According to DFT (r2SCAN), interstitial C at the Σ5 (210)[001] symmetric tilt grain boundary in CsCl-type NiAl (most stable interstitial site, one solute atom per 0.73 nm²) (remark: not checked against measurements) has a segregation energy from an interstitial site in bulk NiAl (negative if bound) of -1.97 eV.